Simulation summary

Q: What does B2GP-PLYP-D3(BJ)//ωB97X-D3(BJ) give for the gas-phase dissociative ionization e⁻ + GaCl3(py) → GaCl3 + pyridine⁺ + 2 e⁻ (py: pyridine) (remark: not checked against measurements)?
A: The Eth (thermochemical, 0 K) is 10.72 eV.

Q: What does CCSD(T)//ωB97X-D3(BJ) give for the gas-phase dissociative ionization e⁻ + MeNO2 → NO2⁺ + CH3 + 2 e⁻ (parent molecule: nitromethane)?
A: The Eth (thermochemical, 0 K) is 12.08 eV.

Task: estimate the PBE0-D3(BJ)//ωB97X-D3(BJ) result for the gas-phase dissociative electron attachment e⁻ + Ru(allyl)(cod) → Ru(cod)⁻ + allyl (cod: 1,5-cyclooctadiene) (remark: not checked against measurements).
Answer: Eth (thermochemical, 0 K) 2.59 eV

Q: What does PBE0-D3(BJ)//ωB97X-D3(BJ) give for gas-phase dissociative attachment (e + CrO2(OH) → OH⁻ + CrO2) (remark: not checked against measurements; the double hybrid and the other functionals disagree)?
A: The Eth (thermochemical, 0 K) is 2.25 eV.

Task: estimate the PBE0-D3(BJ)//ωB97X-D3(BJ) result for the gas-phase DEA reaction NiClBr + e⁻ → NiCl⁻ + Br (remark: not checked against measurements; a ground state's spin is unsure).
Answer: Eth (thermochemical, 0 K) 1.93 eV

Q: What does CCSD(T)//ωB97X-D3(BJ) give for the gas-phase dissociative electron attachment e⁻ + PEt2 → PEt⁻ + C2H5 (remark: not checked against measurements)?
A: The Eth (thermochemical, 0 K) is 2.02 eV.

Task: estimate the PBE0-D3(BJ)//ωB97X-D3(BJ) result for the gas-phase dissociative electron attachment e⁻ + RhCp(CNMe) → RhCp⁻ + CNMe (CNMe: methyl isocyanide) (remark: not checked against measurements; a ground state's spin is unsure).
Answer: Eth (thermochemical, 0 K) 1.36 eV

Q: What does ωB97M-V//ωB97X-D3(BJ) give for the gas-phase dissociative electron attachment e⁻ + MoBr3 → MoBr2⁻ + Br (remark: not checked against measurements)?
A: The Eth (thermochemical, 0 K) is 0.60 eV.

Q: What does PBE0-D3(BJ)//ωB97X-D3(BJ) give for the gas-phase dissociative ionization e⁻ + InMe3(OH2) → InMe2(OH2)⁺ + CH3 + 2 e⁻ (remark: not checked against measurements)?
A: The Eth (thermochemical, 0 K) is 7.83 eV.

Q: What does CCSD(T)//ωB97X-D3(BJ) give for the gas-phase dissociative ionization e⁻ + SiMe3(NC4H8) → SiMe3 + NC4H8⁺ (rearranged) + 2 e⁻ (ligand: pyrrolidino) (remark: not checked against measurements)?
A: The Eth (thermochemical, 0 K) is 9.33 eV.

Task: estimate the B2GP-PLYP-D3(BJ)//ωB97X-D3(BJ) result for dissociative electron ionisation of an isolated VH2 molecule giving neutral VH, H⁺ and 2 outgoing electrons (remark: not checked against measurements).
Answer: Eth (thermochemical, 0 K) 16.00 eV

Q: What does r2SCAN-D4//ωB97X-D3(BJ) give for the reaction Hf(OH)4(g) + e⁻ → Hf(OH)3⁺(g) + OH⁻(g) + e⁻ (remark: not checked against measurements)?
A: The Eth (thermochemical, 0 K) is 10.34 eV.

Q: What does CCSD(T)//ωB97X-D3(BJ) give for the gas-phase dissociative electron attachment e⁻ + Zn(OMe) → Zn + OCH3⁻ (remark: not checked against measurements)?
A: The Eth (thermochemical, 0 K) is -0.29 eV.

Q: What does ωB97M-V//ωB97X-D3(BJ) give for the gas-phase dissociative electron attachment e⁻ + Mo(NtBu)Me → MoMe + NtBu⁻ (remark: not checked against measurements)?
A: The Eth (thermochemical, 0 K) is 3.84 eV.

Q: What does CCSD(T)//ωB97X-D3(BJ) give for the gas-phase dissociative ionization e⁻ + Co(allyl)(CO) → Co(CO)⁺ + allyl + 2 e⁻ (remark: not checked against measurements; a large triples correction)?
A: The Eth (thermochemical, 0 K) is 9.79 eV.

Q: What does B2GP-PLYP-D3(BJ)//ωB97X-D3(BJ) give for the gas-phase EI fragmentation pathway GeH3(NH2) + e⁻ → [GeH3]⁺ + NH2 + 2e⁻ (remark: not checked against measurements)?
A: The Eth (thermochemical, 0 K) is 11.44 eV.

Q: What does ωB97M-V//ωB97X-D3(BJ) give for the gas-phase DI channel e⁻ + InCl2Br → 2e⁻ + InClBr⁺ + Cl (remark: not checked against measurements)?
A: The Eth (thermochemical, 0 K) is 11.61 eV.

Q: What does r2SCAN-D4//ωB97X-D3(BJ) give for the dissociation of an isolated C3F6 molecule into CF3CFCF and F⁻ upon capture of a free electron (parent molecule: hexafluoropropene) (remark: not checked against measurements)?
A: The Eth (thermochemical, 0 K) is 2.01 eV.

Q: What does PBE0-D3(BJ)//ωB97X-D3(BJ) give for dissociative electron ionisation of an isolated H3PO4 molecule giving neutral HOPO2OH, H⁺ and 2 outgoing electrons (parent molecule: phosphoric acid) (remark: not checked against measurements)?
A: The Eth (thermochemical, 0 K) is 18.21 eV.

Task: estimate the ωB97M-V//ωB97X-D3(BJ) result for the dissociation of an isolated PCl2Br molecule into PClBr and Cl⁻ upon capture of a free electron (remark: not checked against measurements).
Answer: Eth (thermochemical, 0 K) -0.29 eV

Q: What does ωB97M-V//ωB97X-D3(BJ) give for the process Mg(O2CH)2(g) + e⁻ → Mg(O2CH)(g) + O2CH⁺(g, rearranged) + 2e⁻ (remark: not checked against measurements)?
A: The Eth (thermochemical, 0 K) is 13.17 eV.

Task: estimate the B2GP-PLYP-D3(BJ)//ωB97X-D3(BJ) result for the gas-phase ion-pair formation e⁻ + ZnEt(SH) → ZnEt⁺ + SH⁻ + e⁻ (remark: not checked against measurements).
Answer: Eth (thermochemical, 0 K) 8.35 eV

Q: What does PBE0-D3(BJ)//ωB97X-D3(BJ) give for the dissociation of an isolated (CH2SiH3)2 molecule into SiH3CHCH2SiH3 and H⁻ upon capture of a free electron (parent molecule: 1,4-disilabutane) (remark: not checked against measurements)?
A: The Eth (thermochemical, 0 K) is 3.27 eV.

Q: What does r2SCAN-D4//ωB97X-D3(BJ) give for the gas-phase dissociative ionization e⁻ + NbO(OH) → Nb(OH)⁺ + O + 2 e⁻ (remark: not checked against measurements)?
A: The Eth (thermochemical, 0 K) is 14.17 eV.